α-cristobalite SiO2(101) with 4.9 single silanols per nm², band of the Si-O stretch of OH bonded to Si (one mode per cell) at the reacting site after the step O-HfCl3* + H2S → O-HfCl2(SH)* + HCl (earlier: HfCl4 binds at O-H and loses Cl as HCl), 1.6 nm² cell by rev-vdW-DF2 (remark: not checked against measurements; the product may have lower forms) -> IR intensity per cell with the field normal to the surface 45 km/mol